Calculated properties

Task: estimate the DFT-r2SCAN result for the (112) surface of Mo2CuAl5 in P4/mmm.
Answer: vacuum work function 4.5 eV

Q: What does DFT (LDA) give for the (103) surface of Sc3Ir4Zn in P4/mmm?
A: The vacuum work function is 4.4 eV.

Q: What does DFT-r2SCAN give for the Hf6CO2(0001) surface in P-31m?
A: The vacuum work function is 4.0 eV.

Q: What does DFT-r2SCAN give for a (021)-oriented surface of La5Al2 intermetallic in Ibam?
A: The vacuum work function is 3.0 eV.

Task: estimate the r²SCAN+rVV10 result for a (110)-oriented surface of NbZn2Ga intermetallic in P4/mmm.
Answer: vacuum work function 4.2 eV

Q: What does DFT-r2SCAN give for a (102)-oriented surface of UPtZn intermetallic in Pnma?
A: The vacuum work function is 3.2 eV.

Q: What does DFT-r2SCAN give for the (110) surface of FeCo2 in P4/mmm?
A: The vacuum work function is 4.9 eV.

Task: estimate the DFT-r2SCAN result for a (130)-oriented surface of nickel arsenide Ni2As in Cmc2_1 (spin polarization neglected).
Answer: vacuum work function 4.8 eV

Task: estimate the DFT-r2SCAN result for a (11-20)-oriented surface of PtAg6 intermetallic in R-3m.
Answer: vacuum work function 4.5 eV

Q: What does DFT-r2SCAN give for a (041)-oriented surface of yttrium vanadium boride YVB4 in Pbam?
A: The vacuum work function is 3.9 eV.

Q: What does DFT-PBEsol give for a (121)-oriented surface of LaAu2 intermetallic in Imma?
A: The vacuum work function is 3.4 eV.

Task: estimate the r²SCAN+rVV10 result for the Mn5GeSi2(111) surface in Cmcm.
Answer: vacuum work function 4.2 eV